Simulation summary

compound	symmetry	system	method	result
Na2Mn3Cl8	R-3m	-	MN15	computed largest spacing between adjacent energy levels near the Fermi level 6.670 eV; computed electronic gap between occupied and empty levels 6.670 eV; largest local magnetic moment (spin contribution) 4.581 μ_B
Mo3IrPt2	P2/m	(100) surface, 4.9 Å film	r²SCAN+D3(BJ)	DOS within ~0.2 eV of EF 0.735 states/eV per atom
Y₄CoGa₃	Pmm2, No. 25	neutral Co on the Ga site (site 2 of 3), 32-atom cell	GGA-PBEsol	DOS within ~0.4 eV of EF 1.002 states/eV per atom
GeTe2	I-42d	(110) surface, 10.3 Å film	BEEF-vdW	CBM depth below vacuum 4.87 eV